Computed values

compound & space group & functional & density of states within about 0.2 eV of the Fermi level [states/eV per atom] \\
\hline
GaNi₄Zr & F4̄3m & optB88-vdW & 0.841 \\
NiAgSn & I4/mmm & LDA & 0.617 \\